Simulation summary

compound	symmetry	method	lowest optical phonon at the zone centre (negative if imaginary) [cm⁻¹]
InSb3Se2Te4	Imm2	PET-OMat-S (machine-learned potential)	-72.07